Calculated properties

When the reaction SiH3CH3(g) → SiH3* + CH3* (dissociative adsorption) at neighbouring atoms of two dimers in one row (bare Si and bare Si) on otherwise H-covered Si(001)-2×1 (2.36 nm² cell) is calculated with r2SCAN+rVV10, the d(Si–Si) at the TS (bond formed) is 3.19 Å, the transition-state interatomic distance of the C–Si bond made in the reaction is 1.99 Å, the d(Si–C) at the TS (bond cleaved) is 2.21 Å and the lower bound on the size of the imaginary frequency along the reaction coordinate at the TS is 332 1/cm.